According to a learned potential, which relaxed it where DFT didn't, cubic BiNiY [F-43m, #216] has an average atomic volume at the MLIP-relaxed geometry of 21.94 Å³ per atom, a formation energy E_f from a purely MLIP-based relaxation of -0.771 eV/atom and an energy above the convex hull after relaxation with a machine-learned potential alone of -57 meV/atom.
According to a learned potential, which relaxed it where DFT didn't, cubic MgLuLa2 [Fm-3m, #225] has an average atomic volume at the MLIP-relaxed geometry of 31.73 Å³ per atom, a formation energy E_f from a purely MLIP-based relaxation of 0.005 eV/atom and an energy above the convex hull after relaxation with a machine-learned potential alone of 73 meV/atom.
According to a learned potential, which relaxed it where DFT didn't, orthorhombic In2Ba3N2 [Cmcm, #63] has an average atomic volume at the MLIP-relaxed geometry of 28.60 Å³ per atom, a formation energy E_f from a purely MLIP-based relaxation of -0.490 eV/atom and an energy above the convex hull after relaxation with a machine-learned potential alone of 55 meV/atom.
According to a learned potential, which relaxed it where DFT didn't, tetragonal Al8Sr3Ba [P4/mmm, #123] has an average atomic volume at the MLIP-relaxed geometry of 27.09 Å³ per atom, a formation energy E_f from a purely MLIP-based relaxation of -0.252 eV/atom and an energy above the convex hull after relaxation with a machine-learned potential alone of 56 meV/atom.